Calculated properties

HSE06 with spin–orbit coupling gives valence-band holes in MgZnSeS (P3m1) a thermoelectric power at 900 K and a carrier density of 1e+18 cm⁻³ of 703 μV/K, a thermoelectric power at 900 K and a carrier density of 1e+19 cm⁻³ of 505 μV/K, a thermoelectric power at 900 K and a carrier density of 1e+20 cm⁻³ of 313 μV/K and a thermoelectric power at 900 K and a carrier density of 1e+21 cm⁻³ of 151 μV/K.